Calculated properties

- Pd-Ni compound PdNi4, film with its surfaces parallel to the (110) planes, ~8 Å thick ({210} of the parent cubic lattice), outermost Ni replaced by Co: HSEsol electron work function 4.2 eV